tetragonal YScCu₆ in P4/mmm; HSE06; E_f: -0.11 eV per atom
orthorhombic Ta₃Mo₅ in Amm2; r2SCAN; E_f: -0.13 eV per atom
hexagonal WVSi₂ in P6̄m2; LDA; E_f: -0.23 eV per atom
tetragonal Mg₅PdAl in P4/mmm; PET-OMat-S (machine-learned potential); E_f: -0.21 eV per atom